| Crystal | Symmetry | Method | Formation enthalpy [eV atom⁻¹] |
|---|---|---|---|
| PtSnS | Pca21 | r²SCAN+rVV10 | -0.7 |
| SrMg2Sb2 | P-3m1 | DFT (r2SCAN) | -0.9 |
| Lu5Si6O17I5 | Fmmm | r²SCAN+rVV10 | -3.0 |
| Fe1 Sb1 Se1 | P2_1/c, monoclinic | DFT (r2SCAN) | -0.1 |
| Ca5 N10 Ti2 | I4/mmm, tetragonal | DFT (r2SCAN) | -1.1 |
| Fe2 K1 O5 Sb1 | P3, trigonal | r²SCAN+U | -1.7 |
| La2 Pt1 Rh3 Si4 | Ibam, orthorhombic | DFT (r2SCAN) | -1.1 |
| Br1 Ge1 | P-3m1, trigonal | r²SCAN+rVV10 | -0.4 |